Relaxed structures from a DFT study of SiH2I2 adsorbed on Si-terminated Mo3Si(110) precovered with 3.7 PF3 per nm²

They can include metastable forms and reference structures, such as a clean host or a free molecule. Learned potentials proposed many of the starting structures, and made any amorphous part.

A slab (F15H2I2Mo48P5Si25), relaxed in rev-vdW-DF2 with the first 32 atoms held:
97
Lattice="11.9807 0 0 -3.9936 11.2955 0 0 0 27.5" pbc="T T F"
Si 5.99 0 6
Si 9.984 1.412 6
Si 1.997 2.824 6
Si 5.99 4.236 6
Si -1.997 5.648 6
Si 1.997 7.06 6
Si 5.99 8.472 6
Si -1.997 9.884 6
Mo 0.499 0.706 6.865
Mo 3.494 0.706 6.865
Mo -0.499 3.53 6.865
Mo 8.486 3.53 6.865
Mo 4.493 6.354 6.865
Mo 7.488 6.354 6.865
Mo 0.499 9.178 6.865
Mo 3.494 9.178 6.865
Mo 7.987 0.706 7.729
Mo 5.99 2.118 7.729
Mo 3.994 3.53 7.729
Mo 1.997 4.942 7.729
Mo 0 6.354 7.729
Mo -1.997 7.766 7.729
Mo 7.987 9.178 7.729
Mo 5.99 10.589 7.729
Mo 1.498 2.118 8.594
Mo 10.483 2.118 8.594
Mo 6.489 4.942 8.594
Mo 9.485 4.942 8.594
Mo 2.496 7.766 8.594
Mo 5.491 7.766 8.594
Mo -1.498 10.589 8.594
Mo 1.498 10.589 8.594
Si -0.001 0.005 9.447
Si 3.996 1.409 9.442
Si 7.992 2.824 9.448
Si 0.006 4.244 9.425
Si 3.994 5.649 9.421
Si 7.983 7.061 9.441
Si 0.002 8.473 9.421
Si 3.994 9.884 9.454
Mo 9.434 0.635 10.321
Mo 6.544 0.771 10.32
Mo 5.453 3.439 10.311
Mo 2.572 3.602 10.305
Mo 1.431 6.26 10.324
Mo -1.454 6.45 10.304
Mo -2.569 9.112 10.311
Mo 6.534 9.251 10.318
Mo 2.002 0.713 11.143
Mo 0.014 2.149 11.138
Mo 10.008 3.554 11.137
Mo 7.992 4.95 11.142
Mo 5.983 6.343 11.138
Mo 3.986 7.746 11.136
Mo 1.98 9.165 11.136
Mo -0.007 10.579 11.139
Mo 3.638 5.072 12.154
Mo -0.426 7.945 12.153
Mo 7.609 10.781 12.25
Mo 4.395 1.963 12.263
Mo 7.627 2.298 12.251
Mo 0.403 4.806 12.257
Mo 8.373 7.622 12.262
Mo 4.379 10.428 12.27
Si 6.056 0.083 12.644
Si 9.924 1.33 12.629
Si 2.055 2.9 12.63
Si 5.94 4.142 12.638
Si -1.945 5.729 12.629
Si 1.951 6.997 12.634
Si 6.048 8.56 12.639
Si -2.07 9.805 12.639
H 0.294 4.647 14.061
P -0.049 0.155 14.547
P 8.146 2.85 14.544
P 4.2 1.575 14.617
P 8.074 7.315 14.617
P 4.016 9.895 14.58
Si 1.185 5.914 14.668
F 0.261 1.692 14.808
F 9.474 3.689 14.789
F 3.073 8.639 14.803
I 3.782 5.33 15.022
I -0.238 8.164 15.021
F 3.949 0.073 15.054
F 6.739 6.584 15.057
F 7.212 3.803 15.404
F -2.823 10.911 15.406
F 3.029 2.177 15.502
F 9.028 6.41 15.505
F 5.37 1.876 15.635
F 7.976 8.522 15.631
F 5.149 9.401 15.568
F 3.26 10.829 15.607
F 10.832 0.023 15.669
F 8.425 1.787 15.674
H 0.821 5.397 16.029

A slab (F15H2I2Mo48P5Si25), relaxed in rev-vdW-DF2 with the first 32 atoms held:
97
Lattice="11.9807 0 0 -3.9936 11.2955 0 0 0 27.5" pbc="T T F"
Si 5.99 0 6
Si 9.984 1.412 6
Si 1.997 2.824 6
Si 5.99 4.236 6
Si -1.997 5.648 6
Si 1.997 7.06 6
Si 5.99 8.472 6
Si -1.997 9.884 6
Mo 0.499 0.706 6.865
Mo 3.494 0.706 6.865
Mo -0.499 3.53 6.865
Mo 8.486 3.53 6.865
Mo 4.493 6.354 6.865
Mo 7.488 6.354 6.865
Mo 0.499 9.178 6.865
Mo 3.494 9.178 6.865
Mo 7.987 0.706 7.729
Mo 5.99 2.118 7.729
Mo 3.994 3.53 7.729
Mo 1.997 4.942 7.729
Mo 0 6.354 7.729
Mo -1.997 7.766 7.729
Mo 7.987 9.178 7.729
Mo 5.99 10.589 7.729
Mo 1.498 2.118 8.594
Mo 10.483 2.118 8.594
Mo 6.489 4.942 8.594
Mo 9.485 4.942 8.594
Mo 2.496 7.766 8.594
Mo 5.491 7.766 8.594
Mo -1.498 10.589 8.594
Mo 1.498 10.589 8.594
Si -0.001 0.005 9.447
Si 3.996 1.409 9.442
Si 7.992 2.824 9.447
Si 0.005 4.243 9.425
Si 3.994 5.649 9.421
Si 7.983 7.061 9.442
Si 0.001 8.473 9.421
Si 3.994 9.884 9.454
Mo 9.435 0.635 10.321
Mo 6.544 0.772 10.319
Mo 5.453 3.44 10.311
Mo 2.571 3.603 10.305
Mo 1.431 6.26 10.322
Mo -1.454 6.449 10.305
Mo -2.568 9.111 10.311
Mo 6.533 9.251 10.319
Mo 2.002 0.713 11.143
Mo 0.014 2.148 11.138
Mo 10.008 3.553 11.137
Mo 7.992 4.949 11.143
Mo 5.983 6.344 11.138
Mo 3.987 7.746 11.136
Mo 1.981 9.165 11.136
Mo -0.007 10.579 11.139
Mo 7.627 2.297 12.25
Mo 3.638 5.072 12.154
Mo -0.425 7.944 12.155
Mo 7.61 10.78 12.25
Mo 4.395 1.963 12.263
Mo 0.403 4.806 12.257
Mo 8.373 7.622 12.263
Mo 4.378 10.427 12.269
Si 6.055 0.083 12.642
Si 9.925 1.329 12.629
Si 2.055 2.9 12.63
Si 5.94 4.141 12.639
Si -1.945 5.728 12.629
Si 1.951 6.995 12.63
Si 6.048 8.56 12.641
Si -2.069 9.805 12.64
H 0.28 4.644 14.058
P -0.044 0.155 14.547
P 8.146 2.837 14.547
P 4.2 1.576 14.616
P 8.075 7.309 14.617
P 4.006 9.896 14.578
Si 1.181 5.905 14.664
F 0.284 1.689 14.802
F 9.481 3.66 14.801
F 3.093 8.617 14.797
I 3.779 5.33 15.023
I -0.23 8.16 15.024
F 3.947 0.074 15.053
F 6.741 6.575 15.056
F 7.22 3.797 15.407
F -2.825 10.899 15.409
F 3.032 2.179 15.503
F 9.031 6.404 15.502
F 5.371 1.877 15.633
F 7.975 8.513 15.635
F 5.138 9.438 15.583
F 3.211 10.814 15.591
F 10.836 0.04 15.669
F 8.405 1.765 15.672
H 0.814 5.383 16.021

A slab (F15H2I2Mo48P5Si25), relaxed in rev-vdW-DF2 with the first 32 atoms held:
97
Lattice="11.9807 0 0 -3.9936 11.2955 0 0 0 27.5" pbc="T T F"
Si 5.99 0 6
Si 9.984 1.412 6
Si 1.997 2.824 6
Si 5.99 4.236 6
Si -1.997 5.648 6
Si 1.997 7.06 6
Si 5.99 8.472 6
Si -1.997 9.884 6
Mo 0.499 0.706 6.865
Mo 3.494 0.706 6.865
Mo -0.499 3.53 6.865
Mo 8.486 3.53 6.865
Mo 4.493 6.354 6.865
Mo 7.488 6.354 6.865
Mo 0.499 9.178 6.865
Mo 3.494 9.178 6.865
Mo 7.987 0.706 7.729
Mo 5.99 2.118 7.729
Mo 3.994 3.53 7.729
Mo 1.997 4.942 7.729
Mo 0 6.354 7.729
Mo -1.997 7.766 7.729
Mo 7.987 9.178 7.729
Mo 5.99 10.589 7.729
Mo 1.498 2.118 8.594
Mo 10.483 2.118 8.594
Mo 6.489 4.942 8.594
Mo 9.485 4.942 8.594
Mo 2.496 7.766 8.594
Mo 5.491 7.766 8.594
Mo -1.498 10.589 8.594
Mo 1.498 10.589 8.594
Si 3.996 1.416 9.434
Si 7.998 2.826 9.426
Si 0.002 4.228 9.445
Si 3.992 5.659 9.426
Si 7.986 7.057 9.431
Si -0.005 8.476 9.438
Si 3.986 9.882 9.445
Si -3.986 11.293 9.439
Mo 9.462 0.605 10.308
Mo 6.55 0.781 10.322
Mo 5.431 3.446 10.307
Mo 2.546 3.612 10.322
Mo 1.409 6.298 10.311
Mo -1.414 6.407 10.312
Mo -2.554 9.094 10.321
Mo 6.513 9.274 10.309
Mo 2.009 0.716 11.144
Mo 7.992 4.942 11.132
Mo 5.99 6.36 11.132
Mo 0.006 10.604 11.144
Mo 0.001 2.105 11.153
Mo 9.991 3.516 11.158
Mo 3.979 7.768 11.158
Mo 1.983 9.173 11.151
Mo 7.573 2.239 12.027
Mo 3.579 5.063 12.028
Mo 8.397 7.642 12.044
Mo 4.442 2.043 12.306
Mo 0.419 4.792 12.258
Mo -0.421 7.899 12.264
Mo 4.377 10.466 12.251
Mo 7.587 10.705 12.264
Si -2.033 9.832 12.644
Si 6.008 0.073 12.671
Si 9.903 1.319 12.669
Si 2.062 2.866 12.671
Si 5.956 4.191 12.656
Si -1.946 5.741 12.656
Si 1.938 6.952 12.671
Si 6.06 8.552 12.652
P 0.247 4.427 14.616
P -0.343 8.232 14.631
P 4.09 10.185 14.603
P 7.88 10.881 14.634
P 4.579 2.228 14.663
F 1.146 0.408 15.141
F -0.182 2.977 15.082
F 2.889 9.266 15.075
F 0.031 9.683 15.138
F 5.97 2.182 15.413
F 4.024 3.518 15.402
F -0.823 5.191 15.508
F -1.61 8.005 15.542
F 5.19 9.448 15.483
F 8.075 9.608 15.54
F 7.836 0.097 15.583
F 10.81 0.317 15.553
F 3.834 1.16 15.554
F 1.472 4.618 15.592
I 7.359 5.898 15.623
F 0.693 7.46 15.551
H 4.212 6.622 15.932
Si 5.261 6.207 16.904
H 4.951 4.914 17.561
I 5.517 7.912 18.636

A slab (F15H2I2Mo48P5Si25), relaxed in rev-vdW-DF2 with the first 32 atoms held:
97
Lattice="11.9807 0 0 -3.9936 11.2955 0 0 0 27.5" pbc="T T F"
Si 5.99 0 6
Si 9.984 1.412 6
Si 1.997 2.824 6
Si 5.99 4.236 6
Si -1.997 5.648 6
Si 1.997 7.06 6
Si 5.99 8.472 6
Si -1.997 9.884 6
Mo 0.499 0.706 6.865
Mo 3.494 0.706 6.865
Mo -0.499 3.53 6.865
Mo 8.486 3.53 6.865
Mo 4.493 6.354 6.865
Mo 7.488 6.354 6.865
Mo 0.499 9.178 6.865
Mo 3.494 9.178 6.865
Mo 7.987 0.706 7.729
Mo 5.99 2.118 7.729
Mo 3.994 3.53 7.729
Mo 1.997 4.942 7.729
Mo 0 6.354 7.729
Mo -1.997 7.766 7.729
Mo 7.987 9.178 7.729
Mo 5.99 10.589 7.729
Mo 1.498 2.118 8.594
Mo 10.483 2.118 8.594
Mo 6.489 4.942 8.594
Mo 9.485 4.942 8.594
Mo 2.496 7.766 8.594
Mo 5.491 7.766 8.594
Mo -1.498 10.589 8.594
Mo 1.498 10.589 8.594
Si 3.997 1.416 9.433
Si 7.997 2.828 9.428
Si 0.001 4.229 9.445
Si 3.994 5.659 9.428
Si 7.984 7.056 9.43
Si -0.004 8.476 9.437
Si 3.986 9.882 9.445
Si -3.988 11.293 9.437
Mo 9.46 0.605 10.31
Mo 6.552 0.781 10.322
Mo 5.431 3.445 10.31
Mo 2.546 3.613 10.322
Mo 1.411 6.297 10.31
Mo -1.412 6.407 10.309
Mo -2.553 9.097 10.316
Mo 6.512 9.277 10.311
Mo 2.009 0.718 11.143
Mo 7.995 4.943 11.139
Mo 5.989 6.361 11.14
Mo 0.008 10.606 11.143
Mo 0 2.104 11.151
Mo 9.991 3.516 11.159
Mo 3.978 7.769 11.159
Mo 1.984 9.173 11.151
Mo 7.576 2.234 12.03
Mo 3.575 5.064 12.029
Mo 8.4 7.643 12.026
Mo 4.437 2.041 12.307
Mo 0.414 4.789 12.255
Mo -0.423 7.898 12.259
Mo 4.378 10.458 12.256
Mo 7.588 10.706 12.263
Si -2.031 9.835 12.639
Si 6.009 0.074 12.672
Si 9.904 1.316 12.671
Si 2.059 2.867 12.67
Si 5.952 4.18 12.652
Si -1.948 5.748 12.657
Si 1.933 6.952 12.67
Si 6.069 8.551 12.658
P 0.238 4.41 14.615
P -0.379 8.214 14.624
P 4.083 10.173 14.614
P 7.873 10.857 14.636
P 4.562 2.25 14.667
F -0.187 2.954 15.066
F 2.844 9.299 15.076
F -0.018 9.666 15.145
F 1.133 0.379 15.155
F 5.948 2.147 15.42
F 4.054 3.556 15.397
F 3.772 1.203 15.544
F -0.838 5.164 15.504
F 0.658 7.447 15.547
F -1.651 7.967 15.517
F 5.146 9.401 15.505
F 8.06 9.57 15.524
F 7.862 0.097 15.587
F 10.794 0.279 15.555
F 1.461 4.599 15.588
H 1.543 11.137 17.259
H 1.392 8.8 18.005
Si 1.11 10.219 18.34
I -1.312 10.47 18.643
I 2.359 10.798 20.366

A slab (F15H2I2Mo48P5Si25), relaxed in rev-vdW-DF2 with the first 32 atoms held:
97
Lattice="11.9807 0 0 -3.9936 11.2955 0 0 0 27.5" pbc="T T F"
Si 5.99 0 6
Si 9.984 1.412 6
Si 1.997 2.824 6
Si 5.99 4.236 6
Si -1.997 5.648 6
Si 1.997 7.06 6
Si 5.99 8.472 6
Si -1.997 9.884 6
Mo 0.499 0.706 6.865
Mo 3.494 0.706 6.865
Mo -0.499 3.53 6.865
Mo 8.486 3.53 6.865
Mo 4.493 6.354 6.865
Mo 7.488 6.354 6.865
Mo 0.499 9.178 6.865
Mo 3.494 9.178 6.865
Mo 7.987 0.706 7.729
Mo 5.99 2.118 7.729
Mo 3.994 3.53 7.729
Mo 1.997 4.942 7.729
Mo 0 6.354 7.729
Mo -1.997 7.766 7.729
Mo 7.987 9.178 7.729
Mo 5.99 10.589 7.729
Mo 1.498 2.118 8.594
Mo 10.483 2.118 8.594
Mo 6.489 4.942 8.594
Mo 9.485 4.942 8.594
Mo 2.496 7.766 8.594
Mo 5.491 7.766 8.594
Mo -1.498 10.589 8.594
Mo 1.498 10.589 8.594
Si 3.997 1.416 9.433
Si 7.997 2.828 9.428
Si 0.001 4.228 9.446
Si 3.994 5.659 9.428
Si 7.984 7.056 9.431
Si -0.004 8.476 9.437
Si 3.986 9.883 9.446
Si -3.988 11.293 9.437
Mo 9.461 0.605 10.311
Mo 6.55 0.78 10.322
Mo 5.432 3.446 10.31
Mo 2.546 3.612 10.322
Mo 1.41 6.298 10.311
Mo -1.412 6.406 10.311
Mo -2.553 9.097 10.316
Mo 6.51 9.276 10.311
Mo 2.009 0.718 11.141
Mo 7.995 4.943 11.142
Mo 5.989 6.361 11.141
Mo 0.007 10.604 11.142
Mo -0.001 2.104 11.152
Mo 9.991 3.516 11.161
Mo 3.979 7.768 11.16
Mo 1.984 9.172 11.153
Mo 7.576 2.232 12.03
Mo 3.573 5.063 12.031
Mo 8.401 7.645 12.028
Mo 4.437 2.037 12.305
Mo 0.415 4.79 12.258
Mo -0.423 7.9 12.262
Mo 4.379 10.459 12.257
Mo 7.59 10.707 12.259
Si -2.031 9.835 12.641
Si 6.01 0.073 12.672
Si 9.905 1.317 12.676
Si 2.06 2.866 12.672
Si 5.95 4.179 12.653
Si -1.949 5.748 12.663
Si 1.933 6.953 12.676
Si 6.069 8.551 12.662
P 0.232 4.421 14.619
P -0.367 8.222 14.632
P 4.083 10.166 14.618
P 7.874 10.874 14.628
P 4.573 2.23 14.666
F 1.131 0.403 15.149
F -0.197 2.966 15.073
F 2.857 9.272 15.068
F -0.009 9.671 15.155
F 5.965 2.189 15.411
F 4.007 3.512 15.402
F 3.836 1.151 15.55
F -0.843 5.177 15.508
F -1.642 7.977 15.525
F 5.156 9.412 15.51
F 8.073 9.592 15.521
F 7.836 0.085 15.592
F 10.794 0.291 15.552
F 1.452 4.608 15.597
F 0.666 7.45 15.554
I 5.248 5.216 18.203
I 8.224 7.894 18.713
Si 6.964 6.061 19.741
H 7.907 4.954 20.041
H 6.298 6.563 20.97

A slab (F15Mo48P5Si24), relaxed in rev-vdW-DF2 with the first 32 atoms held:
92
Lattice="11.9807 0 0 -3.9936 11.2955 0 0 0 27.5" pbc="T T F"
Si 5.99 0 6
Si 9.984 1.412 6
Si 1.997 2.824 6
Si 5.99 4.236 6
Si -1.997 5.648 6
Si 1.997 7.06 6
Si 5.99 8.472 6
Si -1.997 9.884 6
Mo 0.499 0.706 6.865
Mo 3.494 0.706 6.865
Mo -0.499 3.53 6.865
Mo 8.486 3.53 6.865
Mo 4.493 6.354 6.865
Mo 7.488 6.354 6.865
Mo 0.499 9.178 6.865
Mo 3.494 9.178 6.865
Mo 7.987 0.706 7.729
Mo 5.99 2.118 7.729
Mo 3.994 3.53 7.729
Mo 1.997 4.942 7.729
Mo 0 6.354 7.729
Mo -1.997 7.766 7.729
Mo 7.987 9.178 7.729
Mo 5.99 10.589 7.729
Mo 1.498 2.118 8.594
Mo 10.483 2.118 8.594
Mo 6.489 4.942 8.594
Mo 9.485 4.942 8.594
Mo 2.496 7.766 8.594
Mo 5.491 7.766 8.594
Mo -1.498 10.589 8.594
Mo 1.498 10.589 8.594
Si -0.003 0.012 9.448
Si 4.001 1.404 9.445
Si 7.998 2.821 9.449
Si -0.004 4.228 9.422
Si 4.007 5.649 9.424
Si 7.979 7.066 9.443
Si -0.003 8.487 9.422
Si 3.993 9.881 9.46
Mo 9.433 0.635 10.323
Mo 6.553 0.766 10.325
Mo 5.479 3.419 10.31
Mo 2.59 3.593 10.309
Mo 1.431 6.257 10.297
Mo -1.466 6.466 10.3
Mo -2.593 9.13 10.309
Mo 6.529 9.257 10.314
Mo 0.02 2.149 11.148
Mo 10.01 3.561 11.143
Mo 7.995 4.95 11.139
Mo 1.976 9.155 11.141
Mo 2.001 0.714 11.152
Mo 5.984 6.34 11.152
Mo 3.974 7.745 11.154
Mo -0.012 10.581 11.161
Mo 0.463 4.891 12.118
Mo 3.558 5.035 12.063
Mo -0.435 7.853 12.062
Mo 7.591 10.755 12.248
Mo 4.404 1.998 12.264
Mo 7.62 2.286 12.253
Mo 8.397 7.635 12.258
Mo 4.352 10.401 12.261
Si 9.928 1.331 12.634
Si -1.922 5.72 12.649
Si 6.063 8.552 12.637
Si 6.039 0.099 12.655
Si 2.035 2.914 12.668
Si 5.912 4.16 12.656
Si 1.938 6.976 12.666
Si -2.049 9.778 12.662
P 4.188 1.905 14.636
P 8.07 2.81 14.562
P 8.286 7.321 14.62
P 3.892 9.786 14.557
P 7.809 11.246 14.592
F 9.149 3.948 14.807
F 2.59 8.907 14.801
F 0.132 1.456 14.981
F 7.426 6.083 15.092
F 3.027 0.998 15.205
F 4.866 8.835 15.373
F 3.907 3.196 15.5
F 6.969 3.395 15.538
F -2.409 7.065 15.504
F -3.034 10.61 15.489
F 5.326 1.295 15.553
F 8.699 1.792 15.588
F 7.61 8.364 15.595
F 6.62 11.021 15.605
F 3.612 10.81 15.717
